Calculated properties

Within PBE, TiWCo4 in No. 187 is found to have an energy of formation of -0.13 eV per atom.

IrNiGeSi in No. 25 was studied in LDA (remark: doubtful: it includes the strain energy of another functional's geometry), where its energy of formation equals -0.39 eV per atom.